* 2H-elemental silver, -1.2% biaxial strain in the (0001) plane: GFN1-xTB (tight binding) strain energy 2.627 meV atom⁻¹, average in-plane stress (σ_xx + σ_yy)/2 (tensile > 0) -1.865 GPa
* TaWAs2 (space group Pmm2), -0.5% uniaxial strain along [001]: PET-OMAD-S (machine-learned potential) strain energy 0.197 meV atom⁻¹, uniaxial stress (+ tensile, − compressive) -0.805 GPa